Simulation summary

[PBEsol ΔSCF on r²SCAN+rVV10 geometries] bare W(110), surface W atom (bonded to 10 W, and to Si of the adsorbate; 0.1 Å above the adsorbate-free surface's top heavy atom) beside reacted SiH2I2 (split into SiH2 (on W) and 2 × I (on W)), coverage 0.88 per nm² (remark: its lab check passed, but had no case like this; other products may be lower): W 4f7/2 XPS peak position on a Fermi-referenced binding-energy scale calibrated with one measured line = 31.17 eV, ΔEB(W 4f7/2) relative to the substrate line = -0.22 eV